Calculated properties

Q: What does r2SCAN give for Hf2CN [R-3m, no. 166]?
A: The average volume per atom is 12 Å3/atom.

Task: estimate the r2SCAN result for InCdPS [Pmn21, no. 31].
Answer: bulk modulus 63 GPa